{"compound": "tungstenite (WS2)", "space_group": "No. 194", "system": "Mg dopant on a W site, 1 in 8", "method": "SCAN0", "remark": "doubtful: the moment doesn't fit the electron count, so bands are partly filled on this k-mesh", "total spin moment m_s of the cell [Bohr magnetons]": 1, "maximum local spin moment [Bohr magnetons]": 0.277}
{"compound": "Li8TeSe3O16", "space_group": "P2", "system": "neutral Li vacancy (site 2 of 5), 28-atom cell", "method": "LDA", "total spin moment m_s of the cell [Bohr magnetons]": 1, "maximum local spin moment [Bohr magnetons]": 0.343}
{"compound": "Li2TlAlSe4", "space_group": "No. 82", "system": "neutral Li vacancy defect (site 2 of 2), 32-atom cell", "method": "SOGGA", "total spin moment m_s of the cell [Bohr magnetons]": 0.999, "maximum local spin moment [Bohr magnetons]": 0.126}
{"compound": "CoAu2In2", "space_group": "No. 156", "method": "r²SCAN", "remark": "doubtful", "total spin moment m_s of the cell [Bohr magnetons]": 9.264}